Crystal; Symmetry; Functional; E_vac − E_F [eV]
hexagonal NiNb3S6(0001) surface; P6_322; DFT-r2SCAN; 4.95